First-principles data

formula, space group, case, functional, remark, result
2H-MoS2, "P6_3/mmc, #194", "fluorine-for-sulfur substitution adjacent to a niobium-for-molybdenum substitution, 2H structure, lattice parameters fixed at measured values, net charge 0", DFT-r2SCAN, "such values missed their lab check, which had only other elements", "initial-state shift in S 2p core-electron binding energy (ΔCEBE) from its perfect-crystal value, for a single atom 2.4 Å from the defect center -0.22 eV; average change in molybdenum 3d binding energy from its perfect-crystal value for 2 atoms 2.5 Å from the defect center (initial-state approximation) 0.25 eV; average change in sulfur 2p binding energy from its perfect-crystal value for 2 atoms 2.6 Å from the defect center (initial-state approximation) -0.27 eV; average change in sulfur 2p binding energy from its perfect-crystal value for 2 atoms 3.3 Å from the defect center (initial-state approximation) -0.23 eV; average change in molybdenum 3d binding energy from its perfect-crystal value for 2 atoms 3.4 Å from the defect center (initial-state approximation) -0.07 eV; average change in sulfur 2p binding energy from its perfect-crystal value for 2 atoms 3.4 Å from the defect center (initial-state approximation) 0.04 eV"
zinc blende ZnS, -, "aluminum-for-zinc substitution adjacent to a hydrogen interstitial, net charge 0 e", DFT-r2SCAN, "such values missed their lab check, which had only other elements", "average change in sulfur 2p binding energy from its perfect-crystal value for 3 atoms 2.4 Å from the defect center (initial-state approximation) 0.02 eV; average change in zinc 2p binding energy from its perfect-crystal value for 2 atoms 2.7 Å from the defect center (initial-state approximation) -0.18 eV; initial-state shift in Zn 2p core-electron binding energy (ΔCEBE) from its perfect-crystal value, for a single atom 2.8 Å from the defect center -0.17 eV; initial-state S 2p core-level binding energy shift relative to the pristine crystal, averaged over 3 atoms at 3.4 Å from the defect center (lower value of 2 inequivalent site types at that distance) -0.09 eV; initial-state ΔEB(S 2p) w.r.t. perfect crystal (one atom at r = 3.4 Å from defect center, higher-valued of 2 site types at this r) 0.07 eV; average change in zinc 2p binding energy from its perfect-crystal value for 4 atoms 4.1 Å from the defect center (initial-state approximation) 0.06 eV"